Simulation summary

amorphous Si3N4 with 4.3 NH2 and 4.3 NH per nm², HfCl4 adsorbed on a full inhibitor layer of CF3COOH (bound by CF3COOH + NH2* → C2O2F3* + NH3; 3.4 per nm²), less one molecule per cell,, 1.16 nm² cell by transition-state theory on r²SCAN+rVV10 (remark: not checked against measurements; one patch of a glass that a learned potential made; the slab has a lower form; with estimated vibrations) => activation energy of non-dissociative desorption at 250 °C (Arrhenius) 1.06 eV, log10(ν_des / s⁻¹) for desorption of the intact molecule at 250 °C 18.3, log10 of the rate coefficient for molecular desorption in s⁻¹ at 150 °C 5.6, log10 of the rate coefficient for molecular desorption in s⁻¹ at 250 °C 8.0, log10 of the rate coefficient for molecular desorption in s⁻¹ at 350 °C 9.7
amorphous HfO2 with 6.7 OH per nm², methoxo(methyl)bis(methylcyclopentadienyl)hafnium adsorbed on a full inhibitor layer of butylphosphonic acid (bound by BuPO3H2 + OH* → PC4H10O3* + H2O; 3.3 per nm²), less one molecule per cell,, 1.19 nm² cell by transition-state theory on optB88-vdW//r²SCAN+rVV10 (remark: not checked against measurements; one patch of a glass that a learned potential made; with estimated vibrations) => activation energy of non-dissociative desorption at 250 °C (Arrhenius) 1.40 eV, log10 of the rate coefficient for molecular desorption in s⁻¹ at 150 °C 2.1, log10 of the rate coefficient for molecular desorption in s⁻¹ at 250 °C 5.3, log10 of the rate coefficient for molecular desorption in s⁻¹ at 350 °C 7.4
clean Ru(0001) surface, (1,3-cyclohexadiene)(p-cymene)ruthenium adsorbed on a full inhibitor layer of acetylacetone (enol) (bound by Hacac → C5H7O2* + ½ H2; 2.5 per nm²), less one molecule per cell,, 1.57 nm² cell by transition-state theory on rev-vdW-DF2//r²SCAN+rVV10 (remark: not checked against measurements; with estimated vibrations) => activation energy of non-dissociative desorption at 250 °C (Arrhenius) 0.76 eV, log10 of the rate coefficient for molecular desorption in s⁻¹ at 150 °C 9.8, log10 of the rate coefficient for molecular desorption in s⁻¹ at 250 °C 11.6, log10 of the rate coefficient for molecular desorption in s⁻¹ at 350 °C 12.8
a-SiO2 with an OH site density of 4.1 sites/nm², RuO4 adsorbed on a full inhibitor layer of trimethoxy(propyl)silane (bound by Si(nPr)(OMe)3 + H* → SiC5H13O2* + CH4O; 2.8 per nm²), less one molecule per cell,, 1.45 nm² cell by transition-state theory on rev-vdW-DF2//r²SCAN+rVV10 (remark: not checked against measurements; one patch of a glass that a learned potential made; the slab has a lower form; with estimated vibrations) => activation energy of non-dissociative desorption at 250 °C (Arrhenius) 0.43 eV, log10 of the rate coefficient for molecular desorption in s⁻¹ at 150 °C 10.2, log10 of the rate coefficient for molecular desorption in s⁻¹ at 250 °C 11.2, log10 of the rate coefficient for molecular desorption in s⁻¹ at 350 °C 11.9
bare W(110), tricarbonyl(2,3-dimethylbutadiene)ruthenium adsorbed, 1.13 nm² cell by transition-state theory on optB88-vdW//r²SCAN+rVV10 (remark: not checked against measurements) => activation energy of non-dissociative desorption at 250 °C (Arrhenius) 4.76 eV, log10 of the rate coefficient for molecular desorption in s⁻¹ at 150 °C -35.0, log10 of the rate coefficient for molecular desorption in s⁻¹ at 250 °C -24.1, log10 of the rate coefficient for molecular desorption in s⁻¹ at 350 °C -16.8, log10 of the rate coefficient for molecular desorption in s⁻¹ at 450 °C -11.5
bare TiN(100), H2O adsorbed on a full inhibitor layer of acetic acid (bound by AcOH → C2H3O2* + ½ H2; 5.6 per nm²), 1.78 nm² cell by transition-state theory on rev-vdW-DF2//r²SCAN+rVV10 (remark: r2SCAN+rVV10 missed its lab check on layers' densities and losses) => activation energy of non-dissociative desorption at 250 °C (Arrhenius) 0.52 eV, log10 of the rate coefficient for molecular desorption in s⁻¹ at 150 °C 9.5, log10 of the rate coefficient for molecular desorption in s⁻¹ at 250 °C 10.7, log10 of the rate coefficient for molecular desorption in s⁻¹ at 350 °C 11.5, log10 of the rate coefficient for molecular desorption in s⁻¹ at 450 °C 12.0
a-Al2O3 with an OH site density of 7.2 sites/nm², acetic acid adsorbed, 1.11 nm² cell by transition-state theory on r²SCAN+rVV10 (remark: not checked against measurements; includes a surface proton's move; one patch of a glass that a learned potential made; the slab has a lower form) => activation energy of non-dissociative desorption at 250 °C (Arrhenius) 1.44 eV, log10(ν_des / s⁻¹) for desorption of the intact molecule at 250 °C 18.4, log10 of the rate coefficient for molecular desorption in s⁻¹ at 150 °C 1.2, log10 of the rate coefficient for molecular desorption in s⁻¹ at 250 °C 4.5, log10 of the rate coefficient for molecular desorption in s⁻¹ at 350 °C 6.7, log10 of the rate coefficient for molecular desorption in s⁻¹ at 450 °C 8.3
clean Cu(111) surface, tricarbonyl(trimethylenemethane)ruthenium adsorbed on a full inhibitor layer of pivalic acid (bound by tBuCOOH → C5H9O2* + ½ H2; 3.4 per nm²), less one molecule per cell,, 1.48 nm² cell by transition-state theory on r²SCAN+rVV10 (remark: not checked against measurements; the inhibitors move aside, over an unknown barrier; with estimated vibrations) => activation energy of non-dissociative desorption at 250 °C (Arrhenius) 1.20 eV, log10(ν_des / s⁻¹) for desorption of the intact molecule at 250 °C 17.6, log10 of the rate coefficient for molecular desorption in s⁻¹ at 150 °C 3.3, log10 of the rate coefficient for molecular desorption in s⁻¹ at 250 °C 6.1, log10 of the rate coefficient for molecular desorption in s⁻¹ at 350 °C 7.9
clean Mo(110) surface, Mo(CO)6 adsorbed on a full inhibitor layer of HCOOH (bound by HCOOH → CHO2* + ½ H2; 7.2 per nm²), less one molecule per cell,, 1.54 nm² cell by transition-state theory on rev-vdW-DF2//r²SCAN+rVV10 (remark: not checked against measurements; with estimated vibrations) => activation energy of non-dissociative desorption at 250 °C (Arrhenius) 0.69 eV, log10 of the rate coefficient for molecular desorption in s⁻¹ at 150 °C 10.8, log10 of the rate coefficient for molecular desorption in s⁻¹ at 250 °C 12.4